{"formula": "GaNi₂O₆Sb", "sg": "R3", "xc": "r2SCAN+DMFT at 600 K with no U on the anions", "DMFT absorption onset (α = 5 μm⁻¹) in the insulating state [eV]": 3.0, "solar-weighted absorptance of the 200-nm-thick insulator film from dynamical mean-field theory [%]": 18, "DMFT absorption coefficient at 633 nm [per μm]": 0.9, "DMFT reflectance at 633 nm [%]": 14}
{"formula": "Fe₁₂O₁₃", "sg": "P-1", "xc": "PBEsol+DMFT at 600 K with no U on the anions", "remark": "with a gap that is probably too wide", "DMFT absorption onset (α = 5 μm⁻¹) in the insulating state [eV]": 3.5, "DMFT absorption coefficient at 633 nm [per μm]": 0.1, "DMFT reflectance at 633 nm [%]": 13, "paramagnetic band gap in the DMFT optical calculation [eV]": 1.6, "solar absorptance α_s of a 200 nm thick film (DMFT) [%]": 6.3}
{"formula": "Na2FeAlSi4O12", "sg": "C2", "xc": "PBEsol+DMFT at 600 K with no U on the anions", "DMFT absorption onset (α = 5 μm⁻¹) in the insulating state [eV]": 5.5, "DMFT absorption coefficient at 633 nm [per μm]": 0.0, "DMFT reflectance at 633 nm [%]": 7, "paramagnetic band gap in the DMFT optical calculation [eV]": 4.1, "solar-weighted absorptance of the 200-nm-thick insulator film from dynamical mean-field theory [%]": 0.00}